Computed values

| Compound | Space group | Theory | Result |
|---|---|---|---|
| Dy2Tl5In | P4/mmm | PBEsol | mean linear thermal expansion at 300 K in the full quasi-harmonic approximation by PBEsol 23.1 10⁻⁶/K; share of the other modes' expansion at 300 K that stiffening modes cancel, by PBEsol 0.0 %; mismatch with 21 × 10⁻⁶/K of the mean linear thermal expansion at 300 K by PBEsol 1.0 10⁻⁶/K |
| Na2ZnGeS4 | Pc | a fit to the RPA's screening (on r2SCAN's bands) | inverse range of the screening 1.18 Å⁻¹ |
| strontium tin sulfide SrSnS2 | R-3m | r2SCAN | density 4.24 g/cm³; cohesive energy 4.12 eV/atom |
| BaTeO3 (barium tellurite) | P-1 | r2SCAN | density-of-states mass of the electrons 2.99 mₑ; electron mass in the lightest direction 0.87 mₑ; electron mass in the heaviest direction 12.14 mₑ; electrons' distance to the next band at their edge 0.44 eV; density-of-states mass of the holes 3.14 mₑ; hole mass in the lightest direction 0.67 mₑ |